Computed values

- Al$_{2}$CaKF$_{9}$ (space group C222$_{1}$): r2SCAN magnetic moment 0.00 μ_B/atom
- Ca$_{4}$OSe$_{3}$ (space group Pmn2$_{1}$): r2SCAN magnetic moment 0.00 μ_B/atom